Calculated properties

Within r2SCAN+rVV10 with PBEsol's Born charges and ε∞, rutile-structured TiO$_{2}$ with Ti-site Si substitution (1 in 8 f.u.) ((110) film clamped to the lattice of RuO2, space group P1, the ideal rutile cell's axes a ≤ b, single domain at 0 K and fixed strain) (remark: this method missed its lab check; a very soft mode makes the permittivity uncertain normal to the film; for one orientation of the dopants; the cell is polar, so this may be a frozen ferroelectric's response; undoped rutile TiO2 comes out much too soft) is found to have a mean static permittivity of 195, a static permittivity normal to the film of 119, a static permittivity along a of 119, a static permittivity along b of 153 and a static permittivity along c of 312.

Within rev-vdW-DF2, SiH$_{3}$SiH on Co/Si-terminated CoSi$_{2}$(110) (remark: some starts fell apart, so it may be short-lived) is found to have a net Bader charge on the adsorbate of 0.07 e, a work function change on adsorption (one adsorbate per 1.21 nm²) of -0.04 eV and a highest harmonic wavenumber of the adsorbate of 2078 cm-1.

Within DFT (r2SCAN), an O vacancy with added 2 F near the interface of amorphous HfO2 on amorphous SiO2 (1.2 Å into the amorphous HfO2 from interface 1) (remark: one site in one model; a nearby site is lower; a lower state of another sort isn't counted; a lower structure may be missing; includes a wider rearrangement of the stack; not checked against measurements) is found to have a binding energy (positive if bound) relative to 2 free F atoms (Fermi level at the VBM of amorphous HfO2) of 6.48 eV and a binding energy (positive if bound) relative to 2 free F atoms (Fermi level at mid-gap of amorphous HfO2) of 10.93 eV.

amorphous gallium zinc oxide (Ga:Zn = 1:1 in atomic ratio) with interstitial hydrogen (defect charge -1, hydroxyl bridging Ga and Zn via its O, with bonds of 1.86 and 2.14 Å respectively, H to next O 1.93 Å) was studied in DFT (r2SCAN) (remark: a learned potential made the glass; this method's wavenumbers just missed their lab check), where its harmonic O-H stretch wavenumber equals 3480 cm-1, its O-H bond length equals 0.979 Å and its Bader charge of H equals 0.61 e.

Within r2SCAN-D4//ωB97X-D3(BJ), the gas-phase reaction WCl$_{6}$ + HCOOH → W(HCOO)Cl$_{5}$ + HCl (remark: the same calculation in ωB97M-V missed its lab check on transition metals' reaction enthalpies) is found to have a reaction enthalpy at 298 K of 10.2 kJ/mol.

A primary knock-on oxygen atom in silicon(IV) oxide (α-quartz type, PKA coordinated by 2 Si, 180-atom supercell, 0 K, recoil direction [0.45 0.55 -1 -0.62], 48° from the direction to a bonded neighbor, impact parameter 0.6 Å with the O atom 4.5 Å ahead, PKA energy 22.6 eV, single trajectory) was studied in r2SCAN molecular dynamics, where its potential energy over the perfect crystal's (at 311.69 fs) equals 11.07 eV.

Within DFT-LDA, La-doped polar orthorhombic Hf$_{0.5}$Zr$_{0.5}$O$_{2}$ (Pca2₁) with La on 6.25% of cation sites and charge-compensating vacancies on 1.56% of O sites (stress-free cell, one SQS of composition Hf$_{15}$Zr$_{15}$La$_{2}$O$_{63}$, uniform +P to -P reversal, polar ↔ spacer layers) (remark: the same calculation in r2SCAN+rVV10 missed its lab check; real films switch at far lower fields) is found to have an intrinsic coercive field from the path's steepest slope (forward) of 10.4 MV/cm and an intrinsic coercive field from the path's steepest slope (backward) of 3.9 MV/cm.

Within DFT (r2SCAN), the ($\mathrm{Hf_{Al}}$–$\mathrm{V_{Al}}$) defect complex in aluminium nitride (lowest-energy configuration for each charge state) (remark: not checked against measurements) is found to have a lowest principal value of the elastic dipole (positive if it expands the crystal) (charge -2, Fermi level at the valence band top) of -12.4 eV, a middle principal value of the elastic dipole (positive if it expands the crystal) (charge -2, Fermi level at the valence band top) of 26.8 eV and a highest principal value of the elastic dipole (positive if it expands the crystal) (charge -2, Fermi level at the valence band top) of 29.9 eV.

Within r2SCAN+rVV10, the reaction O-H* + HfCl4 → O-HfCl3* + HCl at a full inhibitor layer of hexanethiol (bound by HexSH + OH* → C6H13S* + H2O; 4.2 per nm²), less one molecule per cell, on amorphous HfO$_{2}$ film surface with an areal OH density of 6.7/nm² (A = 1.19 nm² per cell) (remark: not checked against measurements; a higher saddle may lie on the way; an unconfirmed saddle; one patch of a glass that a learned potential made) is found to have a transition-state energy (relative to the separated reactants) of -1.18 eV, an activation barrier (from the adsorbed state) of 0.74 eV and a shift of the transition-state energy by the inhibitor (inhibited less uninhibited surface, each at its best site) of 0.47 eV.

Within r2SCAN+rVV10, a 2-atom Mo cluster on bare TiN(111), ending in Ti (lowest form found, unreacted with the surface) (remark: this method missed its lab check; the program warned about an electronic state; the slab's magnetism may be an artefact) is found to have a binding energy per atom against isolated adatoms (positive if bound) of 0.72 eV, an energy to detach one atom as an isolated adatom of 1.44 eV, an energy per atom relative to the bulk metal of 1.29 eV and a binding energy per atom against free atoms (positive if bound) of 4.69 eV.

Within PBE0-D3(BJ)//ωB97X-D3(BJ), the formation of the CH$_{2}$Br⁺/Br⁻ ion pair in electron collisions with free CH$_{2}$Br$_{2}$ molecules (remark: not checked against measurements) is found to have a thermochemical threshold energy at 0 K of 8.17 eV.

An O atom (bonded to 1 Ga and 2 Zn; 3.94 Å from the defect) at interstitial H (charge +1; as a hydroxyl; nearest metals Zn at 2.4 Å, Zn at 2.6 Å, Zn at 2.6 Å, Zn at 2.6 Å and Zn at 2.7 Å) in a-GaZnO (Ga:Zn = 1:5) was studied in HSE06 on r2SCAN geometries (remark: such values missed their lab check; a learned potential made the glass), where its quadrupole coupling C_Q of ¹⁷O equals 4.41 MHz.

antiperovskite La$_{3}$AlC (DFT-r2SCAN optimised crystal structure) was studied in LAK + Boltzmann transport with a constant relaxation time (remark: the same calculation in r2SCAN missed its lab check on Hall coefficients for a constant mean free path), where its ordinary weak-field Hall coefficient at 295 K (negative if electron-like) equals 15.2 ×10⁻¹⁰ m³/C.

An N atom (bonded to O and Co, and to Si and Ni of the surface) of intact adsorbed Co(CO)3(NO) on bare NiSi(010), in the setting Pnma, whose b is the shortest axis (coverage 0.89 per nm²) was studied in r2SCAN on r2SCAN+rVV10 geometries (remark: the thin slab distorts; the surface is metastable, as it has a lower form; partly dissociated, with a bond stretched by over 18%; a bond of the surface opens), where its Bader charge of N (ground state) equals -0.94 e, its Bader charge of N (with the core hole, counting its charge) equals -0.90 e and its adsorbate's gain of Bader electrons with the core hole (which overstates the charge transfer) equals 0.80.

Within scalar-relativistic r2SCAN, an isolated pair of neutral Cd and Te atoms (lowest electronic state found, spin-unrestricted) (remark: spin-contaminated, so the true ground state's may differ) is found to have a net number of unpaired spins (0.9 Å apart) of 0.00.

the decomposition of chemisorbed or physisorbed AlHF to surface-bound AlH and F on Al/Ni-terminated NiAl(110) was studied in harmonic transition-state theory on RPBE//rev-vdW-DF2, where its log10 of the forward rate constant in s⁻¹ (200 °C) equals 3.9, its log10 of the forward rate constant in s⁻¹ (300 °C) equals 5.5, its log10 of the forward rate constant in s⁻¹ (400 °C) equals 6.6 and its log10 of the backward rate constant in s⁻¹ (300 °C, per site at unit coverages) equals 12.5.